Computed values

Within PBE, MoB₂ (No. 194) is found to have a formation energy per atom of -0.44 eV per atom. In experiments on MoB2 (hexagonal, P6/mmm), the formation enthalpy is -96.2 kJ/mol, or -0.332 eV/atom (298 K).
A free-standing 2D crystal of PbI₂ was studied in PW91, where its reciprocal of the direction-averaged inverse hole effective mass equals 1.348 m₀ and its average in-plane Young's modulus of the sheet equals 13.66 N/m.
Within MEAM (force field), Mn₂NiCo (No. 25) is found to have an incompressibility of 166 GPa.
W2S3Se (Cm) (-1.5% uniaxial strain along [010]) was studied in MACE-MPA-0+D3(BJ) (machine-learned potential), where its elastic strain energy equals 3.050 meV per atom and its uniaxial stress (+ tensile, − compressive) equals -3.594 GPa.
Within PET-OMat-S (machine-learned potential), FeAu₃ (No. 221) (remark: not the ground state) is found to have a lowest optical-branch frequency at the BZ center (negative for an imaginary mode) of 66.10 1/cm.
Within PBE, Sc₂InAl₃N₆ (No. 38) (+2% biaxial strain in the (001) plane, other dimensions held) is found to have an elastic strain energy of 10.31 meV per atom and an avg. in-plane stress (+ = tension) of 8.100 GPa.
Al3PAs2 (Cmc21) (+3% uniaxial strain along [010], other dimensions held) was studied in GFN1-xTB (tight binding), where its elastic strain energy equals 6.604 meV per atom and its uniaxial stress (+ tensile, − compressive) equals 3.205 GPa.
Within WC, LaPt₅ (No. 191) (+5.4% shear strain between [1-100] and [11-20]) (remark: doubtful) is found to have a near-Fermi-level density of states (DOS, window half-width ≈ 0.2 eV) of 0.719 states/eV per atom.